Computed values

## amorphous SiO2 with a surface OH density of 4.1 nm⁻², band of the bend of OH bonded to Si (mixed with the motion of the slab's own bonds; the lower in wavenumber of 2 such; one mode per cell) at the reacting site before the step O-H* + SiH2I2 → O-SiH2I* + HI, simulation cell of 1.5 nm²
r2SCAN+rVV10 results
remark: one small patch, and a learned potential made the glass; less sure, as it couples to atoms that were held
share of the assigned vibration in the band: 70 %